Simulation summary

tetragonal TiCo4Al3 in I4/mmm was studied in PBEsol, where its DOS near EF (about ±0.2 eV) equals 0.640 states/eV per atom, its spin polarisation in the vicinity of the Fermi level equals 43.53 % and its largest local magnetic moment (spin contribution) equals 0.266 Bohr magnetons.